Computed values

## amorphous SiO2 with 4.1 OH per nm², reaction Co(CO)3(NO) → Co(CO)2(NO)* + CO, 1.45 nm² cell
r2SCAN+rVV10 results
remark: one patch of a glass that a learned potential made; the slab has a lower form
d_TS(Co–O) of the bond formed in the reaction: 2.42 Å
Co–C separation at the saddle point for the bond that breaks: 2.87 Å
lower bound on the imaginary frequency along the reaction coordinate at the transition state: 53 cm⁻¹
zero-point vibrational energy (ZPVE) correction to the transition-state energy vs separated reactants: -0.06 eV